Simulation summary

When lithium at an interstitial site in W2O11P2 (space group Pnma, no. 62) is calculated with r2SCAN with HSE06 band edges (remark: further charges may be stable), the number of singly occupied orbitals in the +1 charge state is 0.00 and the number of singly occupied orbitals in the 0 charge state is 1.

When selenium on the zinc site in ZnMgSe2 (space group Pmc21, no. 26) is calculated with r2SCAN+rVV10 with HSE06 band edges (remark: further charges may be stable), the number of singly occupied orbitals in the +2 charge state is 0.00, the number of singly occupied orbitals in the +1 charge state is 1, the number of singly occupied orbitals in the 0 charge state is 0.00 and the number of singly occupied orbitals in the -2 charge state is 0.00.

When zinc at the lithium position in ULi4O5 (space group I4/m, no. 87) is calculated with r2SCAN with HSE06 band edges (remark: further charges may be stable), the number of singly occupied orbitals in the +1 charge state is 0.00 and the number of singly occupied orbitals in the 0 charge state is 1.

When a fluorine vacancy in cubic CaF2 is calculated with r2SCAN with HSE06 band edges, the number of singly occupied orbitals in the +1 charge state is 0.00, the number of singly occupied orbitals in the 0 charge state is 1 and the number of singly occupied orbitals in the -1 charge state is 0.00.